Relaxed structures from a DFT study of SiH3N(CH3)2 adsorbed on Si-terminated CoSi2(111) precovered with 3.4 (EtCp) per nm²

They can include metastable forms and reference structures, such as a clean host or a free molecule. Learned potentials proposed many of the starting structures, and made any amorphous part.

A slab (C35Co48H45Si96), relaxed in rev-vdW-DF2 with the first 72 atoms held:
224
Lattice="13.1029 0 0 -6.5515 11.3475 0 0 0 32.5" pbc="T T F"
Si 4.368 0 6
Si 10.919 0 6
Si 1.092 1.891 6
Si 7.643 1.891 6
Si -2.184 3.783 6
Si 4.368 3.783 6
Si 1.092 5.674 6
Si 7.643 5.674 6
Si -2.184 7.565 6
Si 4.368 7.565 6
Si -5.46 9.456 6
Si 1.092 9.456 6
Co 2.184 0 6.772
Co 8.735 0 6.772
Co -1.092 1.891 6.772
Co 5.46 1.891 6.772
Co 2.184 3.783 6.772
Co 8.735 3.783 6.772
Co -1.092 5.674 6.772
Co 5.459 5.674 6.772
Co -4.368 7.565 6.772
Co 2.184 7.565 6.772
Co -1.092 9.456 6.772
Co 5.459 9.456 6.772
Si 0 0 7.544
Si 6.551 0 7.544
Si 3.276 1.891 7.544
Si 9.827 1.891 7.544
Si 0 3.783 7.544
Si 6.551 3.783 7.544
Si -3.276 5.674 7.544
Si 3.276 5.674 7.544
Si 0 7.565 7.544
Si 6.551 7.565 7.544
Si -3.276 9.456 7.544
Si 3.276 9.456 7.544
Si 2.184 0 9.088
Si 8.735 0 9.088
Si -1.092 1.891 9.088
Si 5.46 1.891 9.088
Si 2.184 3.783 9.088
Si 8.735 3.783 9.088
Si -1.092 5.674 9.088
Si 5.459 5.674 9.088
Si -4.368 7.565 9.088
Si 2.184 7.565 9.088
Si -1.092 9.456 9.088
Si 5.459 9.456 9.088
Co 0 0 9.861
Co 6.551 0 9.861
Co 3.276 1.891 9.861
Co 9.827 1.891 9.861
Co 0 3.783 9.861
Co 6.551 3.783 9.861
Co -3.276 5.674 9.861
Co 3.276 5.674 9.861
Co 0 7.565 9.861
Co 6.551 7.565 9.861
Co -3.276 9.456 9.861
Co 3.276 9.456 9.861
Si 4.368 0 10.633
Si 10.919 0 10.633
Si 1.092 1.891 10.633
Si 7.643 1.891 10.633
Si -2.184 3.783 10.633
Si 4.368 3.783 10.633
Si 1.092 5.674 10.633
Si 7.643 5.674 10.633
Si -2.184 7.565 10.633
Si 4.368 7.565 10.633
Si -5.46 9.456 10.633
Si 1.092 9.456 10.633
Si 13.096 0.001 12.179
Si 3.298 1.913 12.173
Si 9.818 1.884 12.169
Si -0.014 3.798 12.162
Si 6.559 3.776 12.185
Si 3.262 5.686 12.179
Si 9.793 5.674 12.187
Si 0.001 7.582 12.175
Si 6.549 7.558 12.167
Si 3.276 9.441 12.176
Si -3.262 9.467 12.168
Si 0.01 11.339 12.183
Co 1.102 1.907 12.925
Co 7.649 1.885 12.945
Co 10.899 3.785 12.935
Co 1.079 5.684 12.941
Co -2.184 7.565 12.93
Co -5.452 9.45 12.925
Co 4.381 0.01 12.957
Co 4.387 3.828 12.958
Co 7.606 5.67 12.994
Co 4.378 7.538 12.977
Co 1.104 9.456 12.977
Co 4.352 11.34 12.973
Si -1.089 1.902 13.613
Si 5.471 9.445 13.642
Si 2.194 0.006 13.668
Si 5.455 1.898 13.691
Si 2.182 3.8 13.658
Si 8.73 3.773 13.713
Si -1.106 5.677 13.686
Si -4.362 7.568 13.668
Si 2.182 7.566 13.691
Si -1.096 9.462 13.7
Si 8.716 0.003 13.759
Si 5.458 5.687 13.826
Si 1.147 1.92 15.225
Si -2.182 3.786 15.244
Si -5.403 9.443 15.225
Si 4.334 0.009 15.328
Si 10.815 0.007 15.294
Si 7.598 1.873 15.257
Si 4.376 3.844 15.271
Si 1.005 5.713 15.257
Si 7.581 5.685 15.313
Si -2.155 7.578 15.257
Si 4.404 7.553 15.305
Si 1.087 9.548 15.341
Co -1.055 1.878 15.856
Co 2.194 3.812 15.931
Co -4.337 7.551 15.945
Co 5.483 9.469 15.896
Co 2.153 0.008 15.955
Co 5.406 1.939 15.963
Co 8.716 3.746 16.012
Co -1.154 5.683 16.027
Co 2.185 7.622 15.96
Co -1.107 9.449 15.97
Co 8.657 0.102 16.161
Co 5.439 5.714 16.337
Si 6.537 11.345 16.489
Si 6.546 3.738 16.641
Si 3.124 5.706 16.574
Si 9.782 5.651 16.583
Si 0.019 3.74 16.666
Si 3.338 9.453 16.725
Si 6.41 0.033 16.846
Si 3.251 1.934 16.83
Si 9.956 1.947 16.787
Si 0.025 7.604 16.769
Si 6.632 7.696 16.77
Si -3.266 9.453 16.828
C 1.524 0.017 17.949
C -1.319 5.65 18.09
C 9.027 0.291 18.169
C 5.304 6.461 18.293
C -0.538 4.38 18.449
C 2.233 1.269 18.475
C 5.705 5.083 18.499
C -0.46 6.835 18.546
H 4.288 6.818 18.483
C -4.221 10.167 18.49
C 3.13 10.299 18.5
H -6.016 11.317 18.485
H 4.889 0.014 18.616
H 1.556 2.123 18.639
H -2.292 5.655 18.618
H 8.066 0.443 18.651
C 9.988 1.386 18.653
H 4.958 4.309 18.706
C 6.452 7.333 18.721
H -4.857 9.301 18.726
C 5.981 0.107 18.769
H -1.161 3.591 18.894
H -1.026 7.611 19.087
H 2.452 9.639 19.064
H 6.044 2.34 19.197
C 6.999 5.124 19.188
H -3.727 7.261 19.21
H 2.239 7.61 19.224
C 4.358 10.663 19.242
H 9.513 2.18 19.253
C 0.593 4.865 19.267
C 0.655 6.22 19.324
C 7.43 6.414 19.332
H 6.22 8.263 19.256
C 11.077 0.66 19.356
H -0.149 9.313 19.396
C 6.284 1.338 19.547
H 7.545 4.236 19.505
H -0.223 1.798 19.554
C 2.89 0.77 19.712
H 1.328 4.196 19.721
H 5.011 9.921 19.706
C -0.087 10.366 19.653
C -3.567 10.759 19.685
C 8.69 6.876 19.993
C 1.702 7.038 20.009
C 12.104 1.351 20.202
H 9.645 4.921 20.231
H 3.235 5.499 20.236
H -3.066 10.156 20.446
H 4.088 2.372 20.471
H 1.211 7.804 20.638
H 8.458 7.753 20.625
C 6.846 1.008 20.75
H 11.62 2.214 20.695
C 3.277 1.704 20.816
C 9.393 5.81 20.832
C 2.701 6.244 20.846
C 0.413 10.903 20.802
H -6.307 10.998 20.81
H 2.413 2.374 21
C 12.766 0.469 21.261
H -2.773 6.199 21.257
H 3.455 6.91 21.292
H 9.329 2.303 21.36
H 6.923 2.964 21.605
H 0.847 10.346 21.635
H 8.752 5.475 21.662
H 2.196 5.706 21.664
H 12.01 0.026 21.927
H 0.359 1.059 21.875
C 7.236 1.937 21.861
H 4.556 0.375 21.974
C 3.68 1.022 22.12
C 8.733 1.919 22.199
H 9.082 0.896 22.41
H 2.858 0.401 22.507
H 6.668 1.66 22.768
H 3.933 1.768 22.888
H 8.946 2.541 23.081

A slab (C35Co48H45Si96), relaxed in rev-vdW-DF2 with the first 72 atoms held:
224
Lattice="13.1029 0 0 -6.5515 11.3475 0 0 0 32.5" pbc="T T F"
Si 4.368 0 6
Si 10.919 0 6
Si 1.092 1.891 6
Si 7.643 1.891 6
Si -2.184 3.783 6
Si 4.368 3.783 6
Si 1.092 5.674 6
Si 7.643 5.674 6
Si -2.184 7.565 6
Si 4.368 7.565 6
Si -5.46 9.456 6
Si 1.092 9.456 6
Co 2.184 0 6.772
Co 8.735 0 6.772
Co -1.092 1.891 6.772
Co 5.46 1.891 6.772
Co 2.184 3.783 6.772
Co 8.735 3.783 6.772
Co -1.092 5.674 6.772
Co 5.459 5.674 6.772
Co -4.368 7.565 6.772
Co 2.184 7.565 6.772
Co -1.092 9.456 6.772
Co 5.459 9.456 6.772
Si 0 0 7.544
Si 6.551 0 7.544
Si 3.276 1.891 7.544
Si 9.827 1.891 7.544
Si 0 3.783 7.544
Si 6.551 3.783 7.544
Si -3.276 5.674 7.544
Si 3.276 5.674 7.544
Si 0 7.565 7.544
Si 6.551 7.565 7.544
Si -3.276 9.456 7.544
Si 3.276 9.456 7.544
Si 2.184 0 9.088
Si 8.735 0 9.088
Si -1.092 1.891 9.088
Si 5.46 1.891 9.088
Si 2.184 3.783 9.088
Si 8.735 3.783 9.088
Si -1.092 5.674 9.088
Si 5.459 5.674 9.088
Si -4.368 7.565 9.088
Si 2.184 7.565 9.088
Si -1.092 9.456 9.088
Si 5.459 9.456 9.088
Co 0 0 9.861
Co 6.551 0 9.861
Co 3.276 1.891 9.861
Co 9.827 1.891 9.861
Co 0 3.783 9.861
Co 6.551 3.783 9.861
Co -3.276 5.674 9.861
Co 3.276 5.674 9.861
Co 0 7.565 9.861
Co 6.551 7.565 9.861
Co -3.276 9.456 9.861
Co 3.276 9.456 9.861
Si 4.368 0 10.633
Si 10.919 0 10.633
Si 1.092 1.891 10.633
Si 7.643 1.891 10.633
Si -2.184 3.783 10.633
Si 4.368 3.783 10.633
Si 1.092 5.674 10.633
Si 7.643 5.674 10.633
Si -2.184 7.565 10.633
Si 4.368 7.565 10.633
Si -5.46 9.456 10.633
Si 1.092 9.456 10.633
Si 6.54 0.006 12.18
Si 13.075 0.006 12.186
Si 3.283 1.92 12.177
Si 9.826 1.884 12.166
Si 0.007 3.794 12.17
Si 6.556 3.765 12.184
Si 3.28 5.673 12.178
Si 9.809 5.678 12.181
Si 0.022 7.585 12.172
Si 6.546 7.571 12.17
Si 3.294 9.432 12.186
Si -3.285 9.479 12.162
Co 4.358 0.02 12.948
Co 1.096 1.897 12.93
Co 10.913 3.778 12.922
Co -2.177 7.583 12.919
Co 7.631 9.467 12.939
Co 7.656 1.862 12.962
Co 4.387 3.809 12.978
Co 1.104 5.684 12.954
Co 7.609 5.673 12.97
Co 4.386 7.539 12.971
Co 1.12 9.492 12.953
Co 4.331 11.341 12.976
Si -4.363 7.579 13.623
Si -1.09 9.473 13.648
Si 2.176 0.015 13.7
Si -1.088 1.898 13.662
Si 5.46 1.903 13.696
Si 2.181 3.793 13.697
Si 8.739 3.777 13.659
Si -1.087 5.681 13.657
Si 2.185 7.565 13.7
Si 5.457 9.451 13.699
Si 8.737 0.008 13.813
Si 5.447 5.679 13.817
Si -2.153 3.78 15.221
Si -2.131 7.591 15.224
Si -5.438 9.49 15.244
Si 4.289 0.022 15.265
Si 10.862 0.033 15.294
Si 1.126 1.89 15.261
Si 7.687 1.862 15.273
Si 4.356 3.845 15.319
Si 1.05 5.679 15.319
Si 7.572 5.705 15.277
Si 4.364 7.523 15.293
Si 1.124 9.503 15.265
Co -1.064 1.91 15.936
Co 8.726 3.796 15.929
Co -1.134 5.677 15.945
Co -4.331 7.576 15.874
Co -1.054 9.463 15.914
Co 5.465 1.926 15.968
Co 2.174 3.764 15.968
Co 2.158 7.598 15.972
Co 5.445 9.457 15.981
Co 2.135 0.007 16.069
Co 8.726 0.043 16.331
Co 5.439 5.724 16.287
Si 9.806 5.678 16.494
Si 6.414 0.011 16.57
Si 13.045 0.009 16.573
Si 6.579 3.76 16.625
Si 3.286 9.412 16.624
Si 6.659 7.676 16.726
Si -3.215 9.421 16.696
Si 3.315 1.942 16.791
Si 9.91 2.028 16.771
Si 0.027 3.788 16.836
Si 3.101 5.678 16.85
Si -0.007 7.592 16.837
C -1.705 5.683 17.927
C -4.463 11.278 18.137
C 5.578 6.415 18.209
C 8.592 0.794 18.284
C 5.997 5.003 18.369
H -2.718 5.623 18.429
H 7.576 1.155 18.46
C -0.92 4.489 18.503
H 4.597 6.771 18.518
C -1.033 6.937 18.488
C -3.625 10.044 18.512
C 2.441 10.764 18.496
C 2.897 1.155 18.576
H 1.557 5.594 18.566
H -1.724 7.786 18.626
H -5.445 11.247 18.641
C 9.737 1.667 18.722
H -1.565 3.623 18.719
H 5.237 4.296 18.714
C 6.711 7.274 18.686
H 1.692 9.99 18.696
C 2.628 5.761 18.78
H -4.192 9.257 19.03
H 2.304 1.906 19.126
C 7.277 5.064 19.093
H -0.438 1.579 19.196
H 5.585 2.072 19.215
H 2.523 7.996 19.177
H 6.465 8.204 19.214
C 3.731 10.805 19.188
C 4.062 0.605 19.326
C 10.713 0.748 19.333
H 9.501 2.598 19.255
C 7.672 6.356 19.304
C -2.477 10.596 19.267
H 7.806 4.175 19.439
H 3.118 3.656 19.471
H -3.494 7.246 19.531
H 4.275 9.915 19.505
C 2.815 7.017 19.552
C 3.133 4.718 19.702
C -0.318 5.082 19.726
H -1.7 9.967 19.708
C -0.429 6.439 19.755
C 11.977 1.211 19.986
C 5.066 1.486 20.002
C 8.81 6.815 20.162
H 6.384 10.611 20.242
H 6.661 0.018 20.295
H 0.141 4.48 20.512
H 9.831 4.906 20.506
H 11.752 2.099 20.607
H 4.53 2.237 20.611
H 0.642 8.091 20.601
C 12.677 0.153 20.837
C 3.374 6.742 20.77
H 8.45 7.662 20.776
C 6.087 0.758 20.873
C 3.573 5.301 20.853
C -0.138 7.365 20.895
C 9.388 5.736 21.078
H -1.048 7.976 21.06
H 0.507 0.547 21.265
H 6.806 1.468 21.31
H 5.801 8.113 21.286
H 3.372 8.722 21.57
H 5.593 0.224 21.699
H 4.011 4.782 21.709
H 8.605 5.32 21.73
H -2.919 6.151 21.712
H 5.48 11.168 21.665
C 3.729 7.717 21.852
H 1.163 6.075 22.07
C 0.252 6.675 22.199
C 5.232 7.767 22.16
H 5.617 6.771 22.428
H -0.549 6.003 22.542
H 3.189 7.443 22.777
H 0.437 7.414 22.992
H 5.442 8.45 22.997

A slab (C35Co48H45Si96), relaxed in rev-vdW-DF2 with the first 72 atoms held:
224
Lattice="13.1029 0 0 -6.5515 11.3475 0 0 0 32.5" pbc="T T F"
Si 4.368 0 6
Si 10.919 0 6
Si 1.092 1.891 6
Si 7.643 1.891 6
Si -2.184 3.783 6
Si 4.368 3.783 6
Si 1.092 5.674 6
Si 7.643 5.674 6
Si -2.184 7.565 6
Si 4.368 7.565 6
Si -5.46 9.456 6
Si 1.092 9.456 6
Co 2.184 0 6.772
Co 8.735 0 6.772
Co -1.092 1.891 6.772
Co 5.46 1.891 6.772
Co 2.184 3.783 6.772
Co 8.735 3.783 6.772
Co -1.092 5.674 6.772
Co 5.459 5.674 6.772
Co -4.368 7.565 6.772
Co 2.184 7.565 6.772
Co -1.092 9.456 6.772
Co 5.459 9.456 6.772
Si 0 0 7.544
Si 6.551 0 7.544
Si 3.276 1.891 7.544
Si 9.827 1.891 7.544
Si 0 3.783 7.544
Si 6.551 3.783 7.544
Si -3.276 5.674 7.544
Si 3.276 5.674 7.544
Si 0 7.565 7.544
Si 6.551 7.565 7.544
Si -3.276 9.456 7.544
Si 3.276 9.456 7.544
Si 2.184 0 9.088
Si 8.735 0 9.088
Si -1.092 1.891 9.088
Si 5.46 1.891 9.088
Si 2.184 3.783 9.088
Si 8.735 3.783 9.088
Si -1.092 5.674 9.088
Si 5.459 5.674 9.088
Si -4.368 7.565 9.088
Si 2.184 7.565 9.088
Si -1.092 9.456 9.088
Si 5.459 9.456 9.088
Co 0 0 9.861
Co 6.551 0 9.861
Co 3.276 1.891 9.861
Co 9.827 1.891 9.861
Co 0 3.783 9.861
Co 6.551 3.783 9.861
Co -3.276 5.674 9.861
Co 3.276 5.674 9.861
Co 0 7.565 9.861
Co 6.551 7.565 9.861
Co -3.276 9.456 9.861
Co 3.276 9.456 9.861
Si 4.368 0 10.633
Si 10.919 0 10.633
Si 1.092 1.891 10.633
Si 7.643 1.891 10.633
Si -2.184 3.783 10.633
Si 4.368 3.783 10.633
Si 1.092 5.674 10.633
Si 7.643 5.674 10.633
Si -2.184 7.565 10.633
Si 4.368 7.565 10.633
Si -5.46 9.456 10.633
Si 1.092 9.456 10.633
Si 6.54 0.004 12.179
Si 13.076 0.004 12.186
Si 3.282 1.919 12.177
Si 9.827 1.881 12.166
Si 0.007 3.791 12.17
Si 6.556 3.763 12.184
Si 3.28 5.671 12.178
Si 9.809 5.676 12.181
Si 0.021 7.582 12.171
Si 6.546 7.569 12.171
Si 3.295 9.43 12.187
Si -3.286 9.476 12.162
Co 4.356 0.017 12.947
Co 1.097 1.894 12.93
Co 10.914 3.775 12.921
Co -2.178 7.581 12.919
Co 7.63 9.464 12.939
Co 7.657 1.86 12.961
Co 4.387 3.807 12.978
Co 1.104 5.682 12.954
Co 7.609 5.67 12.972
Co 4.388 7.536 12.974
Co 1.12 9.49 12.953
Co 4.332 11.338 12.977
Si -4.364 7.577 13.626
Si -1.091 9.47 13.645
Si 2.175 0.012 13.701
Si -1.087 1.895 13.663
Si 5.46 1.9 13.691
Si 2.181 3.791 13.697
Si 8.739 3.774 13.656
Si -1.087 5.679 13.657
Si 2.186 7.562 13.697
Si 5.457 9.448 13.704
Si 8.738 0.004 13.812
Si 5.448 5.676 13.818
Si -2.151 3.775 15.22
Si -2.136 7.585 15.223
Si -5.44 9.483 15.245
Si 4.287 0.016 15.264
Si 10.865 0.029 15.295
Si 1.127 1.885 15.261
Si 7.689 1.857 15.272
Si 4.356 3.841 15.318
Si 1.05 5.673 15.318
Si 7.571 5.702 15.279
Si 4.367 7.516 15.299
Si 1.122 9.5 15.264
Co -1.062 1.905 15.937
Co 8.728 3.79 15.925
Co -1.135 5.671 15.944
Co -4.335 7.57 15.878
Co -1.057 9.458 15.911
Co 5.466 1.92 15.96
Co 2.175 3.759 15.968
Co 2.157 7.594 15.966
Co 5.446 9.451 15.99
Co 2.135 0.001 16.07
Co 8.726 0.039 16.33
Co 5.439 5.717 16.292
Si 9.805 5.673 16.495
Si 6.414 0.005 16.564
Si 13.046 0.004 16.576
Si 6.58 3.753 16.619
Si 3.285 9.409 16.619
Si -3.219 9.413 16.697
Si 3.317 1.937 16.786
Si 9.912 2.023 16.771
Si 0.029 3.784 16.84
Si 3.102 5.671 16.846
Si -0.009 7.587 16.83
Si 6.659 7.675 16.753
C -1.703 5.676 17.926
C -4.456 11.275 18.139
C 5.584 6.377 18.219
C 8.589 0.796 18.283
C 6.017 4.965 18.359
H -2.716 5.617 18.426
H 7.574 1.164 18.451
C -0.916 4.486 18.509
H 4.601 6.715 18.536
C -1.034 6.934 18.483
C -3.621 10.038 18.513
C 2.427 10.765 18.5
C 2.913 1.15 18.572
H 1.547 5.633 18.551
H -1.727 7.781 18.617
H -5.436 11.25 18.646
C 9.737 1.662 18.721
H -1.559 3.62 18.728
H 5.26 4.259 18.721
C 6.702 7.245 18.713
H 1.673 9.994 18.694
C 2.62 5.779 18.771
H -4.189 9.254 19.035
H 2.328 1.903 19.127
C 7.307 5.035 19.069
H 2.551 8.024 19.099
H -0.444 1.564 19.197
H 5.629 2.032 19.164
C 3.715 10.797 19.195
C 4.083 0.597 19.31
C 10.707 0.737 19.336
H 9.507 2.593 19.255
C 7.683 6.329 19.303
H 6.437 8.152 19.274
C -2.465 10.587 19.259
H 7.855 4.149 19.394
H 3.042 3.682 19.539
C 2.819 7.053 19.509
H -3.493 7.238 19.534
H 4.249 9.904 19.521
C 3.088 4.752 19.732
C -0.318 5.086 19.73
H -1.688 9.955 19.695
C -0.429 6.443 19.752
C 11.973 1.194 19.988
C 5.099 1.477 19.966
C 8.819 6.789 20.162
H 6.375 10.59 20.231
H 0.121 11.344 20.31
H 4.573 2.254 20.549
H 0.143 4.488 20.52
H 9.859 4.886 20.481
H 11.752 2.079 20.614
H 0.636 8.107 20.575
C 3.353 6.787 20.735
C 12.674 0.13 20.832
H 8.45 7.625 20.787
C 6.103 0.759 20.864
C 3.512 5.347 20.889
C -0.137 7.38 20.883
H -1.051 7.987 21.048
C 9.413 5.707 21.064
H 0.508 0.52 21.256
H 6.828 1.471 21.288
H 6.093 4.355 21.452
H 3.609 7.525 21.498
H 5.595 0.253 21.699
H 8.64 5.278 21.719
H -2.892 6.123 21.694
H 5.48 11.146 21.662
H 3.779 3.617 22.118
C 4.044 4.687 22.126
H 1.181 6.117 22.069
C 0.265 6.71 22.194
C 5.563 4.841 22.284
H 5.855 5.904 22.277
H -0.529 6.038 22.553
H 3.545 5.122 23.01
H 0.452 7.462 22.975
H 5.912 4.396 23.228

A slab (C35Co48H45Si96), relaxed in rev-vdW-DF2 with the first 72 atoms held:
224
Lattice="13.1029 0 0 -6.5515 11.3475 0 0 0 32.5" pbc="T T F"
Si 4.368 0 6
Si 10.919 0 6
Si 1.092 1.891 6
Si 7.643 1.891 6
Si -2.184 3.783 6
Si 4.368 3.783 6
Si 1.092 5.674 6
Si 7.643 5.674 6
Si -2.184 7.565 6
Si 4.368 7.565 6
Si -5.46 9.456 6
Si 1.092 9.456 6
Co 2.184 0 6.772
Co 8.735 0 6.772
Co -1.092 1.891 6.772
Co 5.46 1.891 6.772
Co 2.184 3.783 6.772
Co 8.735 3.783 6.772
Co -1.092 5.674 6.772
Co 5.459 5.674 6.772
Co -4.368 7.565 6.772
Co 2.184 7.565 6.772
Co -1.092 9.456 6.772
Co 5.459 9.456 6.772
Si 0 0 7.544
Si 6.551 0 7.544
Si 3.276 1.891 7.544
Si 9.827 1.891 7.544
Si 0 3.783 7.544
Si 6.551 3.783 7.544
Si -3.276 5.674 7.544
Si 3.276 5.674 7.544
Si 0 7.565 7.544
Si 6.551 7.565 7.544
Si -3.276 9.456 7.544
Si 3.276 9.456 7.544
Si 2.184 0 9.088
Si 8.735 0 9.088
Si -1.092 1.891 9.088
Si 5.46 1.891 9.088
Si 2.184 3.783 9.088
Si 8.735 3.783 9.088
Si -1.092 5.674 9.088
Si 5.459 5.674 9.088
Si -4.368 7.565 9.088
Si 2.184 7.565 9.088
Si -1.092 9.456 9.088
Si 5.459 9.456 9.088
Co 0 0 9.861
Co 6.551 0 9.861
Co 3.276 1.891 9.861
Co 9.827 1.891 9.861
Co 0 3.783 9.861
Co 6.551 3.783 9.861
Co -3.276 5.674 9.861
Co 3.276 5.674 9.861
Co 0 7.565 9.861
Co 6.551 7.565 9.861
Co -3.276 9.456 9.861
Co 3.276 9.456 9.861
Si 4.368 0 10.633
Si 10.919 0 10.633
Si 1.092 1.891 10.633
Si 7.643 1.891 10.633
Si -2.184 3.783 10.633
Si 4.368 3.783 10.633
Si 1.092 5.674 10.633
Si 7.643 5.674 10.633
Si -2.184 7.565 10.633
Si 4.368 7.565 10.633
Si -5.46 9.456 10.633
Si 1.092 9.456 10.633
Si 6.539 0.003 12.18
Si 13.073 0.003 12.186
Si 3.283 1.919 12.177
Si 9.824 1.88 12.166
Si 0.005 3.791 12.169
Si 6.556 3.761 12.185
Si 3.281 5.67 12.177
Si 9.806 5.675 12.181
Si 0.021 7.582 12.171
Si 6.545 7.569 12.17
Si 3.294 9.428 12.187
Si -3.287 9.479 12.162
Co 4.356 0.018 12.949
Co 1.095 1.893 12.928
Co 10.911 3.774 12.919
Co -2.18 7.582 12.916
Co 7.628 9.465 12.938
Co 7.654 1.858 12.961
Co 4.388 3.808 12.982
Co 1.105 5.682 12.951
Co 7.606 5.67 12.975
Co 4.387 7.534 12.977
Co 1.119 9.489 12.953
Co 4.33 11.337 12.977
Si -1.088 5.678 13.648
Si -4.366 7.578 13.62
Si -1.092 9.47 13.648
Si 2.174 0.012 13.699
Si -1.089 1.895 13.661
Si 5.459 1.899 13.699
Si 2.18 3.79 13.692
Si 8.737 3.772 13.658
Si 2.185 7.562 13.696
Si 5.456 9.448 13.702
Si 8.735 0.003 13.813
Si 5.446 5.675 13.826
Si -2.155 3.771 15.219
Si -2.136 7.587 15.22
Si -5.444 9.483 15.243
Si 4.281 0.019 15.266
Si 10.859 0.027 15.296
Si 1.117 1.889 15.256
Si 7.683 1.855 15.273
Si 4.356 3.841 15.325
Si 1.049 5.672 15.315
Si 7.565 5.698 15.285
Si 4.367 7.512 15.305
Si 1.115 9.496 15.265
Co -1.068 1.901 15.935
Co 8.724 3.787 15.928
Co -1.136 5.671 15.931
Co -4.336 7.567 15.869
Co -1.064 9.46 15.916
Co 5.462 1.919 15.972
Co 2.172 3.758 15.96
Co 2.156 7.591 15.965
Co 5.442 9.451 15.985
Co 2.125 0.007 16.065
Co 8.72 0.035 16.331
Co 5.438 5.715 16.315
Si 9.806 5.671 16.484
Si 6.409 0.005 16.572
Si 13.045 0.003 16.582
Si 6.578 3.751 16.627
Si 3.281 9.407 16.616
Si 6.656 7.673 16.742
Si -3.229 9.416 16.687
Si 3.31 1.936 16.788
Si 9.906 2.02 16.774
Si 0.022 3.783 16.829
Si 3.103 5.67 16.844
Si -0.011 7.584 16.827
C -1.701 5.677 17.907
C -4.52 11.294 18.136
C 8.59 0.78 18.287
C 5.57 6.398 18.253
C 6.004 4.993 18.398
H -2.717 5.615 18.402
H 7.574 1.139 18.47
C -0.923 4.485 18.498
H 1.538 5.519 18.532
C -1.04 6.934 18.474
C -3.69 10.051 18.492
C 2.437 10.746 18.485
C 2.86 1.16 18.574
H 4.586 6.743 18.568
H -1.735 7.781 18.596
C 9.737 1.65 18.724
H -1.572 3.622 18.709
H 5.259 4.271 18.744
C 6.707 7.269 18.701
H 1.687 9.976 18.69
H -5.495 11.271 18.659
C 2.596 5.743 18.761
H -4.271 9.259 18.987
H 2.279 1.926 19.115
C 7.306 5.062 19.08
H 2.367 7.974 19.105
H 5.549 2.044 19.226
H 6.461 8.194 19.236
C 3.734 10.784 19.166
C 4.013 0.591 19.328
C 10.719 0.724 19.318
H -0.505 1.746 19.309
H 9.499 2.578 19.26
C 7.702 6.356 19.277
C -2.546 10.582 19.266
H 7.875 4.183 19.39
H -3.536 7.384 19.377
H 3.166 3.676 19.515
C 2.702 7.021 19.508
H 4.293 9.897 19.469
C 3.124 4.743 19.72
C -0.346 5.086 19.732
H -1.778 9.94 19.704
C -0.463 6.442 19.755
C 11.977 1.151 20.005
C 5.03 1.452 20.009
C 8.916 6.787 20.038
H 12.567 0.254 20.261
H 9.497 5.896 20.332
H 0.059 11.308 20.259
H 0.098 4.489 20.53
H 4.509 2.199 20.636
H 0.581 8.091 20.646
C 3.228 6.799 20.75
C 6.052 0.697 20.857
C 3.497 5.371 20.871
C -0.214 7.369 20.905
H -1.127 7.984 21.033
H 8.059 8.54 21.045
H 11.151 2.886 21.064
H 5.455 8.491 21.183
H 6.784 1.391 21.297
C 11.709 1.963 21.281
C 8.601 7.615 21.292
H 2.987 8.766 21.543
H 5.56 0.155 21.679
H -0.449 2.252 21.766
H 3.929 4.893 21.753
C 3.48 7.819 21.819
H -3.571 7.902 21.804
H 11.12 1.373 22
H 7.983 7.04 21.997
H 1.023 6.064 22.135
C 4.97 8.071 22.077
C 0.113 6.674 22.224
H 5.494 7.136 22.324
H -0.711 6.01 22.529
H 3.01 7.482 22.76
H 5.118 8.777 22.908
H 0.272 7.409 23.026
